SevenNet-l3i5 (machine-learned potential) run on CoFe(010) surface in Cmmm, 8.0 Å thin film finished: γ_surf = 2.5 J m-2
MACE-MPA-0 (machine-learned potential) run on HfZrO4 in Pmmn, (010) surface, 3.6 Å film finished: γ_surf = 0.8 J m-2
DFT-LDA run on B20 NiSi(001) surface in P2₁3, 11.2 Å thin film finished: γ_surf = 1.1 J m-2
r2SCAN+rVV10 run on RuRh in C2/m, (001) surface, 16.5 Å film (remark: doubtful: it includes the strain energy of another functional's geometry) finished: γ_surf = 3.1 J m-2